Within DFT (r2SCAN), V4C2PS (P-6m2) is found to have a field gradient Vzz (C) of 0.47 ×10²¹ V/m², a field gradient's asymmetry (C) of 0.00, a field gradient Vzz (P) of -3.24 ×10²¹ V/m², a field gradient's asymmetry (P) of 0.00, a field gradient Vzz (S) of 1.97 ×10²¹ V/m² and a field gradient's asymmetry (S) of 0.00.

Al2GaRu3 (Cmmm) was studied in DFT (r2SCAN), where its electrons per atom (filled shells, Al 3p) equals 1.9 and its band centre from the Fermi level (filled shells, Al 3p) equals -3.78 eV.

Pt2RuPa (P4/mmm) was studied in DFT (r2SCAN), where its nearest neighbours (Pa–Ru) equals 2.83 Å and its nearest neighbours (Pt–Pt) equals 2.83 Å.

Within DFT (r2SCAN), Sr2CrPt4Ge3 (P-4m2) is found to have a nearest neighbours (Pt–Ge) of 2.50 Å, a nearest neighbours (Cr–Pt) of 2.57 Å and a nearest neighbours (Sr–Pt) of 3.29 Å.